{"formula": "SnIn2Se", "sg": "Pmm2", "xc": "M06-2X", "computed bandgap [eV]": 2.11}
{"formula": "Cu2Ni5Ti", "sg": "I4/mmm", "case": "under biaxial strain of -1.6% in the (001) plane", "xc": "HSE", "computed bandgap [eV]": 0.00}